1. Li2PtAl (F-43m): r2SCAN plasma energy ħω_p 7.57 eV, r.m.s. Fermi speed 9.48 ×10⁵ m/s, ρ0λ product 8.60 ×10⁻¹⁶ Ω m²
2. PrOsPO (P4/nmm): r2SCAN partial DOS of Pr 5d states at EF per eV and Pr atom 0.058, partial DOS of Os 5d states at EF per eV and Os atom 0.51, partial DOS of P 3p states at EF per eV and P atom 0.090, partial DOS of O 2p states at EF per eV and O atom 0.014
3. Rb2Al2Sb2O7 (P-3m1): r2SCAN elastic modulus c11 143 GPa, elastic modulus c12 55.3 GPa, elastic modulus c13 16.8 GPa, elastic modulus c33 57.1 GPa, elastic modulus c44 13.0 GPa, elastic modulus c14 -2.1 GPa
4. KCa12Si4O18(SO4)2F (R-3m): r2SCAN bulk/shear modulus ratio 1.88, longitudinal speed of sound 7.17 km s⁻¹, sound velocity vT (shear mode) 4.00 km s⁻¹, average speed of sound 4.45 km s⁻¹, θ_Debye 560 K, theoretical minimum κL 1.5 W/mK
5. AlMn4Zr (F-43m): r2SCAN avg. Bader vol. (Zr) 14.8 Å3, avg. Bader vol. (Mn) 14.9 Å3, avg. Bader vol. (Al) 14.7 Å3
6. ordered SrIn0.5Al0.5 (Amm2): r2SCAN 5s-projected electron count per In site in the occupied bands 1.4, centroid of the occupied In 5s PDOS (EF = 0) -5.34 eV, 5p-projected electron count per In site in the occupied bands 2.9, centroid of the occupied In 5p PDOS (EF = 0) -1.44 eV, 3p-projected electron count per Al site in the occupied bands 2.8, centroid of the occupied Al 3p PDOS (EF = 0) -1.31 eV
7. YSc2ZrS4 (P2/m): r2SCAN plasma energy ħω_p 5.73 eV, r.m.s. Fermi speed 6.68 ×10⁵ m/s, ρ0λ product 10.5 ×10⁻¹⁶ Ω m², ωp,min 5.31 eV, ωp,max 6.18 eV, electrical resistivity times electron mean free path (ρ·λ) for transport along the best axis 9.29 ×10⁻¹⁶ Ω m²
8. FrBrCl (I4/mmm): r2SCAN+rVV10 formation energy -1.52 eV/atom
9. Cu3Pd13 (Amm2): r2SCAN distance between the nearest palladium and copper atoms 2.67 Å, distance between nearest palladium atoms 2.68 Å
10. Ba3Ga4Al2 (C2/m): r2SCAN plasma energy ħω_p 2.70 eV, r.m.s. Fermi speed 4.10 ×10⁵ m/s, ρ0λ product 30.4 ×10⁻¹⁶ Ω m², ωp,min 1.64 eV, ωp,max 3.57 eV, electrical resistivity times electron mean free path (ρ·λ) for transport along the best axis 17.7 ×10⁻¹⁶ Ω m²
11. SnGaMg14 (Amm2): r2SCAN ρλ figure of merit along the worst transport axis 16.4 ×10⁻¹⁶ Ω m²
12. Zn4PtPd3Sr2 (P-4m2): r2SCAN distance between the nearest palladium and zinc atoms 2.54 Å, distance between the nearest platinum and zinc atoms 2.55 Å, distance between the nearest strontium and zinc atoms 3.30 Å
13. Hf4SiAs (P4/mcc): r2SCAN volume 18.7 Å³ per atom
14. Ho2O2CN2 (P-3m1): r2SCAN volume 13.6 Å³ per atom
15. LiCu2BP2O8(OH)2 (P212121): r2SCAN shifted to the HSE06 gap RI (long-wavelength limit) 1.64, optical permittivity ε_opt 2.70, refractive index at 589 nm 1.67, birefringence in the long-wavelength limit 0.024, birefringence at 589 nm 0.027, Abbe number (νd) 38
16. LaCrTiO6 (P-31c): r2SCAN+U hydrostatic pressure coefficient of the energy gap 3.2 meV/GPa, calculated V(dE_g/dV) -0.47 eV, calculated aV (lowest direct gap) -0.66 eV, log-log slope of magnetic moment versus volume 0.86, inverse volume compressibility 146 GPa